Computed values

WSe2 in P63/mmc, No. 194 (2H polytype, in shear on (0001) along [1-100], other stresses relaxed) was studied in rev-vdW-DF2 (remark: not checked against measurements), where its shear strain (engineering) at peak stress equals 5.2 %.

RhAl in Pm-3m, No. 221 (in shear on (110) along [001], other stresses relaxed) was studied in r2SCAN meta-GGA (remark: not checked against measurements; in r2SCAN an instability sets in before the peak), where its shear strain (engineering) at peak stress equals 28 %.